DFT results

| formula | space group | system | method | remark | result |
|---|---|---|---|---|---|
| 4H-SiC | P63mc | Cl interstitial | DD-RSH-CAM | a lower state may be missing; a charge may not be stable; this method missed its lab check on levels | ZPL energy for hole capture by the -1 charge state 3.01 eV; relaxation energy for hole capture in charge state -1 0.37 eV; mean phonon energy ħω for hole capture at q = -1 85 meV; Huang–Rhys factor S (lower bound, hole capture, q = -1) 4.3; classical barrier for nonradiative hole capture in charge state -1 4.77 eV; photoluminescence peak energy for radiative recombination of a valence-band hole with the defect in charge state -1 2.65 eV |
| product complex of the gas-phase protolysis Al(N(CH3)2)3 + HI → Al(N(CH3)2)2I + HN(CH3)2 | - | singlet | ωB97X-D3(BJ) | - | r(Al–N) of the scissile bond 2.03 Å; Mayer bond order for the aluminum–nitrogen bond that undergoes cleavage in the reaction 0.58; r(H–I) of the scissile bond 3.30 Å; Mayer bond order for the hydrogen–iodine bond that undergoes cleavage in the reaction 0.00; Al-I bond distance (bond that forms during the reaction) 2.53 Å; MBO of the Al–I bond that forms in the reaction 1.02 |